Computed values

Task: estimate the PBE result for GePdPtSi (space group P2_1).
Answer: mean distance from the Pd site to its 12 nearest neighbours 2.976 Å

Q: What does PBE give for FeMnPd (space group Cm)?
A: The mean distance from the Pd site to its 12 nearest neighbours is 2.688 Å.